Simulation summary

compound, case, functional, remark, transition level above valence band of GaAs (+1/0) [eV]
Ga dangling bond (backed by two As and one O) with Si in place of the Ga near the interface of Al2O3 on Ga-terminated GaAs(001), "0.7 Å into the GaAs from interface 1, the upper cation-terminated (001) face of GaAs against Al2O3", HISS, one site in one model; the same calculation in HSE06 missed its lab check, 0.80